{"formula": "CuYBa2", "sg": "Cmcm, No. 63", "xc": "r2SCAN meta-GGA", "volumetric mass density [g cm⁻³]": 4.16, "E_coh [eV atom⁻¹]": 3.06, "total DOS at the Fermi energy [per eV per atom]": 0.84}
{"formula": "Mo2KO4", "sg": "P1, No. 1", "xc": "HSE06 hybrid DFT", "net spin moment [μB/atom]": 0.0}
{"formula": "SrC6H", "sg": "P-6m2", "xc": "r2SCAN meta-GGA", "intrinsic resistivity at 300 K [μΩ·cm]": 10}
{"formula": "BiLiS2", "sg": "R-3m, No. 166", "xc": "r2SCAN meta-GGA", "static dielectric constant ε_0": 184}
{"formula": "iridium ditelluride (IrTe2)", "sg": "C2/m, No. 12", "xc": "r2SCAN meta-GGA", "second-highest principal plasma energy divided by the highest": 0.95, "planar-surface α_s [%]": 52, "plasmonic figure of merit −ε′/ε″ at 1550 nm": 0.00, "R(1550 nm) [%]": 49, "ΔR between polarizations at 1550 nm [points]": 22}
{"formula": "GaZnBa", "sg": "P6/mmm, No. 191", "case": "spin-orbit: if heavy", "xc": "anisotropic Eliashberg theory in r2SCAN", "superconducting transition temperature from anisotropic Eliashberg theory in r2SCAN, including any correction for spin-orbit coupling [K]": 1.3}
{"formula": "Al4Co2O9", "sg": "P-3c1, No. 165", "xc": "r2SCAN, under hydrostatic pressure", "B (hydrostatic compression) [GPa]": 263}
{"formula": "BeYLaSiO6", "sg": "P4/nmm, No. 129", "xc": "MPB, on r2SCAN with the gap of HSE06", "lower wavelength bound of a waveguide's anomalous-dispersion regime [nm]": 522}
{"formula": "NbTa3Ca4N8", "sg": "R-3m, No. 166", "xc": "r2SCAN meta-GGA", "calculated band-gap energy [eV]": 0.0}
{"formula": "CsCu3S2", "sg": "P-3m1", "case": "temperature: 300", "xc": "r2SCAN meta-GGA", "lattice thermal conductivity along the most conductive direction at 300 K (BTE, r2SCAN) [W/(m K)]": 1.56, "average LTC at 300 K excluding isotope scattering, from r2SCAN Boltzmann transport calculations [W/(m K)]": 1.42, "proportion of heat-carrying phonon scattering due to four-phonon interactions in an r2SCAN BTE calculation at 300 K [%]": 18.3, "phonon mean free path at 50% cumulative lattice thermal conductivity at 300 K (BTE, r2SCAN) [nm]": 8.2, "lattice thermal conductivity along the a axis at 300 K from the Boltzmann transport equation with r2SCAN [W/(m K)]": 1.56, "b-axis κ_l at T = 300 K obtained by solving the BTE with the r²SCAN functional [W/(m K)]": 1.56}
{"formula": "PtSiS", "sg": "P213, No. 198", "case": "temperature: 900, bands: hse06, carriers: holes, doping: 19", "xc": "strained cells' stresses (r2SCAN+rVV10)", "longitudinal elastic constant supplied to AMSET [GPa]": 290}
{"formula": "Au5Si3", "sg": "C2/m, No. 12", "xc": "r2SCAN meta-GGA", "calculated band-gap energy [eV]": 0.0}
{"formula": "VCuCs2Te3S", "sg": "P-1, No. 2", "xc": "r2SCAN meta-GGA", "bulk modulus B_0 [GPa]": 15}
{"formula": "V3N", "sg": "P21, No. 4", "case": "spin-orbit: if heavy", "xc": "r2SCAN with the coupling to phonons", "γ (r2SCAN, with SOC correction if any) [mJ/(mol K²)]": 6.79}
{"formula": "Ba2AuP", "sg": "Fm-3m", "xc": "r2SCAN meta-GGA", "volumetric mass density [g cm⁻³]": 6.82, "decomposition energy (negative if stable) [meV atom⁻¹]": 41, "E_coh [eV atom⁻¹]": 3.78}
{"formula": "WBO3", "sg": "R-3c, No. 167", "xc": "r2SCAN meta-GGA", "volumetric mass density [g cm⁻³]": 8.03, "decomposition energy (negative if stable) [meV atom⁻¹]": 326, "E_coh [eV atom⁻¹]": 6.43}
{"formula": "AuNi2AgCs4O8", "sg": "Cm, No. 8", "xc": "r2SCAN+U", "remark": "the magnetic order is undecided", "maximum local magnetic moment [μB]": 0.83, "magnetization [T]": 0.06, "FM stabilisation energy against the most favourable competing order [meV per magnetic atom]": 0.0}
{"formula": "Ti4BiSr2KO12", "sg": "P4mm, No. 99", "xc": "r2SCAN meta-GGA", "net spin moment [μB/atom]": 0.0}
{"formula": "AlIn2Ag3O6", "sg": "C2/m, No. 12", "xc": "r2SCAN meta-GGA", "remark": "without LO-TO splitting", "maximum zone-center phonon frequency (no LO-TO splitting) [1/cm]": 646}
{"formula": "bismuth(III) sulfide (Bi2S3)", "sg": "R-3m, No. 166", "case": "(0001) surface", "xc": "r2SCAN+rVV10", "valence band maximum below the vacuum level [eV]": 6.4}
{"formula": "CuCo2HoB2", "sg": "Cmmm, No. 65", "xc": "r2SCAN meta-GGA", "remark": "4f moments left out", "maximum local magnetic moment [μB]": 0.62, "magnetization [T]": 0.00, "absolute DOS spin polarization at E_F [%]": 0.00, "FM stabilisation energy against the most favourable competing order [meV per magnetic atom]": -14.5}
{"formula": "Ga2ZnGeN4", "sg": "Pc, No. 7", "xc": "Boltzmann equation in r2SCAN", "off-diagonal share of the lattice thermal conductivity at 300 K from r2SCAN Boltzmann transport [%]": 0.24, "highest-to-lowest directional ratio of lattice thermal conductivity κ_l at 300 K obtained by solving the BTE with r2SCAN force constants": 1.12, "300 K lattice thermal conductivity (LTC) in the lowest-κ direction from r2SCAN Boltzmann transport calculations [W/(m K)]": 86.83, "average frequency-normalised phonon linewidth at 300 K (Boltzmann transport, r2SCAN) [%]": 0.40, "average lattice thermal conductivity at 300 K from the Boltzmann transport equation with r2SCAN [W/(m K)]": 90.66, "r2SCAN orientationally averaged lattice thermal conductivity κ_lat for 20 nm grains at 300 K [W/(m K)]": 9.4}
{"formula": "Sc2CO", "sg": "R-3m", "xc": "Meep, on r2SCAN", "wire-grid PER at 248 nm [dB]": 37.1, "wire grid polarizer transmission (248 nm) [%]": 43}
{"formula": "Bi7Ba3K4O21", "sg": "R3, No. 146", "xc": "r2SCAN+rVV10", "plasma energy (minimum over polarisation directions) [eV]": 3.22, "second-highest principal plasma energy divided by the highest": 1, "planar-surface α_s [%]": 60, "visible light transmittance of a film 200 nm thick [%]": 9, "plasmonic figure of merit −ε′/ε″ at 555 nm": 0.00, "R(555 nm) [%]": 10}